Within DFT-HSE06, PtPdCr6N2 (Fm-3m, cubic) (remark: doubtful: the cell and its end members may not have kept one structure) is found to have a Cr3PtN–Cr3PdN mixing energy (Pm-3m endmembers as reference) of -0.714 meV atom⁻¹.